Computed values

crystal & space group & case & functional & remark & work function [eV] \\
\hline
platinum dialuminide & Fm$\bar{3}$m, no. 225 & (110) facet & RPBE//rev-vdW-DF2 & not checked against measurements & 4.40 \\